Computed values

Compound	Case	Method	Remark	Piezoelectric coefficient e33 [C m⁻²]	Piezoelectric coefficient e31 [C m⁻²]	Piezoelectric coefficient e32 [C m⁻²]	Piezoelectric coefficient e15 [C m⁻²]	Piezoelectric coefficient e24 [C m⁻²]
polar orthorhombic (Pca21) Hf0.5Zr0.5O2 with Y on 6.25% of the cation sites and compensating vacancies on 1.56% of the O sites	coherently strained (111) film, -2% biaxial, disorder represented by one Hf15Zr15Y2O63 quasirandom cell, single ferroelectric domain, 1-axis long, 3-axis parallel to the fluorite-referenced polarization	r2SCAN	not checked against measurements	-1.54	-0.98	-1.60	-0.12	0.74